First-principles data

[r2SCAN] self-trapped holes (a peroxide at charge +2) in amorphous In-Zn oxide (In:Zn = 5:1), charge +2, as a peroxide ion, with O bonded to In at 2.22 Å, In at 2.29 Å, and O bonded to Zn at 1.95 Å, In at 2.16 Å (remark: a learned potential made the glass): oxygen–oxygen bond length = 1.480 angstrom, ω_max of the defect (harmonic, host fixed) = 866 cm^-1, mean QTAIM charge of those O atoms = -0.70 e
[r2SCAN] interstitially incorporated O₂ molecule in amorphous gallium-zinc oxide (Ga:Zn molar ratio of 5:1), q = 0, molecular O₂ (S = 1), no metal–O bonds (remark: a learned potential made the glass): oxygen–oxygen bond length = 1.212 angstrom, ω_max of the defect (harmonic, host fixed) = 1539 cm^-1, mean QTAIM charge of those O atoms = -0.07 e